DFT results

The reaction SiH4(g) → SiH3* + H* (dissociative adsorption) at neighbouring atoms of two dimers in one row (bare Si and bare Si) on otherwise H-covered Si(001)-2×1 (2.36 nm² cell) was studied in rev-vdW-DF2//r2SCAN+rVV10 (remark: r2SCAN+rVV10 missed its lab check on barriers; the saddle may be that of another motion), where its E<sub>a</sub> from the adsorbed state equals 0.00 eV, its TS energy vs. separated reactants equals -0.30 eV, its ΔE‡_rev equals 2.16 eV and its overall kinetic barrier (largest cumulative energy climb between any state and a later one) equals 0.00 eV.